Calculations on Cu5NiCo2 in I4/mmm, no. 139 with EAM (force field) yield a VRH shear modulus G of 62.50 GPa, an isotropic Young's modulus in the Voigt–Reuss–Hill (VRH) scheme of 161.5 GPa, a highest Gamma-point phonon wavenumber of the calculated cell of 299.0 cm⁻¹, a Ni3Co–Cu3Co mixing energy (Pm-3m endmembers as reference) of 6.554 meV atom⁻¹, a Voigt-Reuss-Hill Poisson ratio ν_VRH of 0.292 and a longitudinal acoustic velocity (polycrystalline average) of 4.882 km/s.
With PET-OMAD-S (machine-learned potential), we obtain for Na2ScGaS4 in I-4 a VRH shear modulus G of 7.92 GPa, an isotropic Young's modulus in the Voigt–Reuss–Hill (VRH) scheme of 21.71 GPa, an elastic modulus C11 of 67.34 GPa, an elastic modulus C12 of 28.06 GPa, an elastic modulus C13 of 26.31 GPa and an elastic modulus C33 of 21.82 GPa.
With PET-MAD-S 1.6 (machine-learned potential), we obtain for LaRh2Zn3 in P6/mmm, no. 191 a VRH shear modulus G of 33.53 GPa, an isotropic Young's modulus in the Voigt–Reuss–Hill (VRH) scheme of 90.88 GPa, an elastic modulus C11 of 120.5 GPa, an elastic modulus C12 of 83.97 GPa, an elastic modulus C13 of 92.31 GPa and an elastic modulus C33 of 189.9 GPa.
With PET-MAD-S 1.6 (machine-learned potential), we obtain for LuPdSi in P6_3/mmc, no. 194 a VRH shear modulus G of 47.15 GPa, an isotropic Young's modulus in the Voigt–Reuss–Hill (VRH) scheme of 122.5 GPa, an elastic modulus C11 of 227.8 GPa, an elastic modulus C12 of 102.5 GPa, an elastic modulus C13 of 84.11 GPa and an elastic modulus C33 of 83.05 GPa.